crystal & space group & theory & remark & alloy formation enthalpy from the C2/m parent compounds SbAs and BiAs [meV per atom] \\
\hline
ordered BiSb$_{0.5}$As$_{1.5}$ & Cm, #8 & rev-vdW-DF2 & doubtful: it includes the strain energy of another functional's geometry & 2.169 \\